We ran r2SCAN+rVV10 on initially bare wurtzite ZnO(10-10), after adsorbing 1.5 HBr per nm² (1.34 nm² cell) (remark: from a provisional projection) and found that its arithmetic mean of the Br-Zn ICOHP over added Br atoms bonded to 2 Zn is -1.54 eV and its ⟨ICOBI⟩(Br–Zn), added Br, CN_Zn = 2 is 0.27. When initially clean amorphous InGaZnO4 with 0.9 O atoms per nm² each replaced by 2 Br (1.16 nm² supercell) is calculated with r2SCAN+rVV10 (remark: from a provisional projection; one patch of a glass that a learned potential made), the arithmetic mean of the Br-Zn ICOHP over added Br atoms bonded to 3 Zn is -1.29 eV and the ⟨ICOBI⟩(Br–Zn), added Br, CN_Zn = 3 is 0.21.